methylated amorphous SiO2 (a model of SiOCH), with 2.8 Si-CH3 and 1.4 OH per nm², reaction O-H* + Ru(EtCp)2 → O-Ru(EtCp)* + EtCpH (Ru(EtCp)2 = bis(ethylcyclopentadienyl)ruthenium) at a full inhibitor layer of bis(dimethylamino)dimethylsilane (bound by SiMe2(NMe2)2 + H* → SiC4H12N* + C2H7N; 0.7 per nm²), 1.45 nm² cell
functional: HSE06-D3(BJ)//r²SCAN+rVV10
remark: not checked against measurements; one patch of a glass that a learned potential made; the slab may have a lower form
reaction energy to the adsorbed products, relative to the separated reactants: 1.10 eV
overall energy change of reaction from isolated reactants to isolated products: 2.40 eV

ligand dissociation step Al(CH3CH(CH2)CH3)I_ads → AlI_ads + CH3CH(CH2)CH3_ads on the Al-terminated Al3Ta(110) slab
functional: RPBE//rev-vdW-DF2
remark: this method puts whole depositions too far uphill; the surface itself rearranges
surface reaction energy ΔE, each adsorbate in its own cell: 0.55 eV

reaction RhCl(CO)2* + AlH2* → Rh(CO)2* + AlH2Cl* on the Al/Rh-terminated RhAl(110) surface
functional: r²SCAN+rVV10//rev-vdW-DF2
remark: this method puts whole depositions too far uphill
surface reaction energy ΔE, each adsorbate in its own cell: -1.41 eV

pristine (100) surface of TiN, reaction HfI4 → HfI3* + I*, lateral cell area: 1.16 nm²
functional: r²SCAN+rVV10
remark: not checked against measurements
reaction energy to the adsorbed products, relative to the separated reactants: -2.94 eV

formation of MoO2(HCl)NCl* from MoO2(NH)Cl2* on the Mo/N-terminated (001) surface of β-Mo2N
functional: optB88-vdW//rev-vdW-DF2
remark: this method puts whole depositions too far uphill
surface reaction energy ΔE, each adsorbate in its own cell: 1.27 eV

bare Ru(0001), reaction Ru(EtCp)2 → C14H17Ru* + H* (by C-H scission; Ru(EtCp)2 = bis(ethylcyclopentadienyl)ruthenium) at a full inhibitor layer of ethanethiol (bound by EtSH → C2H5S* + ½ H2; 6.3 per nm²), 1.57 nm² cell
functional: optB88-vdW//r²SCAN+rVV10
remark: not checked against measurements
reaction energy to the adsorbed products, relative to the separated reactants: 1.62 eV

the reaction CH2CN* → CHCN* + H* on Mo(110)
functional: r²SCAN+rVV10//rev-vdW-DF2
remark: not checked against measurements
surface reaction energy ΔE, each adsorbate in its own cell: -0.36 eV

the reaction HCl* + O* → OH* + Cl* on Ir(111)
functional: RPBE//rev-vdW-DF2
remark: not checked against measurements
surface reaction energy ΔE, each adsorbate in its own cell: -0.76 eV